Calculated properties

alpha-Al2O3, Pd on the Al site, charge 0, spin 1/2, about C1 symmetry, nucleus: O with 3 Al at 1.80 to 1.92 Å and 1 Pd at 2.10 Å, 2.1 Å from the atom with the most spin / r2SCAN on HSE06 geometries (remark: in a test radical the isotropic part was over 25% off the all-electron value) / isotropic ¹⁷O hyperfine coupling a -85.4 MHz / axial ¹⁷O hyperfine coupling b (A∥ = a + 2b) -24.7 MHz
monoclinic HfO2 (#14), Y-Sc pair (Y_Hf–Sc_Hf), charge -1, spin 1/2, about C1 symmetry, nucleus: O with 2 Hf at 2.03 to 2.12 Å and 1 Sc at 2.06 Å, 2.8 Å from the atom with the most spin / PBEsol on HSE06 geometries (remark: this charge is never the stable one) / isotropic ¹⁷O hyperfine coupling a -5.13 MHz / axial ¹⁷O hyperfine coupling b (A∥ = a + 2b) -12.3 MHz / quadrupole coupling eQVzz/h of ¹⁷O -1.28 MHz / net spin on the atom (in its Voronoi cell) 0.081 electrons